At the r2SCAN on HSE06 geometries level, the aluminum–arsenic complex (Al_Si–As_Si) in alpha-quartz SiO₂ (P3₂21, trigonal) (charge +1, spin 1/2, about C1 symmetry, nucleus: O with 1 Si at 1.68 Å and 1 Al at 1.81 Å, with the most spin) (remark: HSE06, which gave the structure, may spread the hole too far; in a test radical the isotropic part was over 25% off the all-electron value) shows an isotropic ¹⁷O hyperfine coupling a of -61.5 MHz and an axial ¹⁷O hyperfine coupling b (A∥ = a + 2b) of -81.9 MHz. At the PBEsol on HSE06 geometries level, phosphorus replacing aluminum (P_Al) in corundum (Al₂O₃) (charge -1, spin 1/2, about C3 symmetry, nucleus: O with 4 Al at 1.87 to 1.98 Å, 2.9 Å from the atom with the most spin, mean of 3 alike) shows an isotropic ¹⁷O hyperfine coupling a of -15.3 MHz, an axial ¹⁷O hyperfine coupling b (A∥ = a + 2b) of -3.12 MHz, a quadrupole coupling eQVzz/h of ¹⁷O of 2.15 MHz and a net spin on the atom (in its Voronoi cell) of 0.030 electrons. According to r2SCAN on HSE06 geometries, titanium replacing zirconium (Ti_Zr) in monoclinic ZrO₂ (charge +1, spin 1/2, about C1 symmetry, nucleus: O with 3 Zr at 2.05 to 2.14 Å, 2.74 Å from the atom with the most spin) (remark: a lower, rearranged state exists; in a test radical the isotropic part was over 25% off the all-electron value) has an isotropic ¹⁷O hyperfine coupling a of -4.21 MHz and an axial ¹⁷O hyperfine coupling b (A∥ = a + 2b) of -5.54 MHz. At the DD-PBE0 on HSE06 geometries level, magnesium replacing hafnium (Mg_Hf) in monoclinic HfO₂ (P2₁/c, monoclinic) (charge -1, spin 1/2, about C1 symmetry, nucleus: O with 2 Hf at 1.98 to 2.00 Å and 1 Mg at 2.13 Å, 2.77 Å from the atom with the most spin) (remark: this charge is never the stable one) shows an isotropic ¹⁷O hyperfine coupling a of -3.11 MHz, an axial ¹⁷O hyperfine coupling b (A∥ = a + 2b) of -4.41 MHz, a quadrupole coupling eQVzz/h of ¹⁷O of 1.18 MHz and a net spin on the atom (in its Voronoi cell) of 0.023 electrons. According to DD-PBE0 on HSE06 geometries, copper replacing hafnium (Cu_Hf) in HfZrO₄ (Pc, monoclinic) (polar orthorhombic phase, Hf and Zr in alternate (001) planes, charge -1, spin 1, about C1 symmetry, nucleus: O with 1 Cu at 2.09 Å, 1 Hf at 2.13 Å and 2 Zr at 2.13 to 2.25 Å, 2.09 Å from the atom with the most spin) has an isotropic ¹⁷O hyperfine coupling a of -22.7 MHz, an axial ¹⁷O hyperfine coupling b (A∥ = a + 2b) of -12.2 MHz, a quadrupole coupling eQVzz/h of ¹⁷O of -2.29 MHz and a net spin on the atom (in its Voronoi cell) of 0.142 electrons.